compound  space group  system  functional  average nearest-neighbor outward relaxation at the defect site [Å]  maximum host-atom displacement [Å]
Nb2S3Se  P-6m2  neutral S vacancy (site 1 of 3), 36-atom cell  PBE+D3(BJ)  0.209  0.530
Al4O8Si  C2/m  neutral Al vacancy (4-fold site), 26-atom cell  DFT (PBEsol)  0.149  0.238
MgPb3Se2Te2  R-3m  neutral Pb vacancy (next to 6 Te), 32-atom cell  DFT (PBEsol)  -0.107  0.286
AlN2Sc  P3m1  neutral N vacancy (next to 3 Al and 1 Sc), 36-atom cell  DFT (PBE)  0.048  0.110
CoFeScTa  P4mm  neutral antisite Co on the Ta sublattice, 32-atom cell  DFT (PBE)  0.035  0.119
NbO5Ta  P2_1/m  neutral Ta vacancy, 28-atom cell  DFT (PBE)  0.213  0.876
Ge2N4Si  P2_1/m  neutral N vacancy (site 2 of 4), 28-atom cell  DFT (PBEsol)  -0.111  0.355
zincblende AlP  F-43m  neutral Al vacancy, 32-atom cell  DFT (PBEsol)  -0.095  0.095
luzonite-type AlAs4Ga3  -  neutral Al vacancy, 64-atom cell  r2SCAN meta-GGA  -0.194  0.194
alpha-AlLiO2  R-3m  neutral Li vacancy, 64-atom cell  DFT (PBEsol)  0.046  0.090
F3FeK  I4/mcm  neutral K vacancy, 30-atom cell  DFT (PBEsol)  0.052  0.116
C3GeSi3Sn  P3m1  neutral antisite Ge on the Si sublattice (site 3 of 3), 32-atom cell  DFT-LDA  0.068  0.080
InN2Sc  P2/m  neutral In vacancy (site 1 of 2), 24-atom cell  DFT (PBEsol)  0.094  0.113
MoReS4  Pmma  neutral antisite Re on the Mo sublattice, 24-atom cell  PBE+D3(BJ)  -0.009  0.087
GeN8Si5  Pm  neutral N vacancy (site 6 of 8), 28-atom cell  DFT (PBEsol)  -0.051  0.077
MoSe8W3  Pmm2  neutral Se vacancy (site 3 of 4), 24-atom cell  PBE+D3(BJ)  -0.079  0.098